First-principles data

monoclinic Ga4Hf5Mo2Ti [Cm] | r2SCAN meta-GGA | mean Ti–neighbor distance (14 nearest neighbors): 3.043 Å | mean Hf–neighbor distance (14 nearest neighbors): 3.041 Å